First-principles data

At the r2SCAN+rVV10 level, hydroxylated monoclinic HfO2(001), with 7.6 bridging OH per nm², after adsorbing 1.9 HCl per nm² (1.05 nm² cell) (remark: from a provisional projection) shows a mean H-O ICOHP (added H bonded to 1 O) of -9.09 eV and a mean H-O bond order ICOBI (added H bonded to 1 O) of 0.76.